r2SCAN+rVV10 gives an isolated Ag adatom on Ag(111) biaxially stretched by 3% a nearest-neighbour distance to Ag at the saddle point for the most facile hop of 2.65 angstrom, a height h at the TS of the most favorable hop, above the top atom of the clean surface of 2.02 angstrom, a Bader charge at the saddle point of the lowest-barrier hop of -0.01 e and a magnitude of the adatom's Hirshfeld spin moment at the transition state of the lowest-barrier hop of 0.00 μB.